First-principles data

Au$_2$RhNb$_2$ (space group No. 71); r²SCAN; states at the Fermi level per eV per atom of its element (Nb 4d): 1.01; states at the Fermi level per eV per atom of its element (Rh 4d): 0.36; states at the Fermi level per eV per atom of its element (Au 5d): 0.13
RhVNbTa (space group No. 99); r²SCAN; states at the Fermi level per eV per atom of its element (Ta 5d): 0.53; states at the Fermi level per eV per atom of its element (Nb 4d): 0.67; states at the Fermi level per eV per atom of its element (V 3d): 0.74; states at the Fermi level per eV per atom of its element (Rh 4d): 0.56
Ga$_2$AuIrBa (space group No. 123); r²SCAN; states at the Fermi level per eV per atom of its element (Ba 5d): 0.61; states at the Fermi level per eV per atom of its element (Ir 5d): 0.30; states at the Fermi level per eV per atom of its element (Au 5d): 0.028; states at the Fermi level per eV per atom of its element (Ga 4s): 0.017; states at the Fermi level per eV per atom of its element (Ga 4p): 0.21
ordered SrIn$_{0.5}$Ga$_{0.5}$ (space group No. 123); r²SCAN; states at the Fermi level per eV per atom of its element (Sr 4d): 0.17; states at the Fermi level per eV per atom of its element (In 5s): 0.020; states at the Fermi level per eV per atom of its element (In 5p): 0.26; states at the Fermi level per eV per atom of its element (Ga 4s): 0.020; states at the Fermi level per eV per atom of its element (Ga 4p): 0.21
Al$_3$CrV$_4$ (space group No. 47); r²SCAN; states at the Fermi level per eV per atom of its element (V 3d): 0.80; states at the Fermi level per eV per atom of its element (Cr 3d): 0.83; states at the Fermi level per eV per atom of its element (Al 3p): 0.16
ordered ScGa$_{4.5}$Al$_{0.5}$ (space group No. 123); r²SCAN; states at the Fermi level per eV per atom of its element (Sc 3d): 0.66; states at the Fermi level per eV per atom of its element (Ga 4s): 0.11; states at the Fermi level per eV per atom of its element (Ga 4p): 0.26; states at the Fermi level per eV per atom of its element (Al 3p): 0.20
NbPd6Cu (space group P4/mmm); r²SCAN; states at the Fermi level per eV per atom of its element (Nb 4d): 0.89; states at the Fermi level per eV per atom of its element (Pd 4d): 0.54; states at the Fermi level per eV per atom of its element (Cu 3d): 0.43
TiNbAuAl (space group Pmmm); r²SCAN; states at the Fermi level per eV per atom of its element (Ti 3d): 0.92; states at the Fermi level per eV per atom of its element (Nb 4d): 1.07; states at the Fermi level per eV per atom of its element (Au 5d): 0.17; states at the Fermi level per eV per atom of its element (Al 3p): 0.32
La4AlSi (space group R3m); r²SCAN; states at the Fermi level per eV per atom of its element (La 5d): 0.96; states at the Fermi level per eV per atom of its element (La 4f): 0.080; states at the Fermi level per eV per atom of its element (Al 3p): 0.33; states at the Fermi level per eV per atom of its element (Si 3p): 0.22
CuPd$_3$Ba$_2$Ge$_4$ (space group No. 115); r²SCAN; states at the Fermi level per eV per atom of its element (Ba 5d): 0.54; states at the Fermi level per eV per atom of its element (Pd 4d): 0.29; states at the Fermi level per eV per atom of its element (Cu 3d): 0.18; states at the Fermi level per eV per atom of its element (Ge 4s): 0.043; states at the Fermi level per eV per atom of its element (Ge 4p): 0.67
CrRhO4 (space group P21/c); r2SCAN+U; states at the Fermi level per eV per atom of its element (Cr 3d): 0.22; states at the Fermi level per eV per atom of its element (Rh 4d): 0.23; states at the Fermi level per eV per atom of its element (O 2p): 0.11
Fe$_3$MnB$_4$ (space group No. 25); r²SCAN; states at the Fermi level per eV per atom of its element (Mn 3d): 0.58; states at the Fermi level per eV per atom of its element (Fe 3d): 0.73; states at the Fermi level per eV per atom of its element (B 2p): 0.13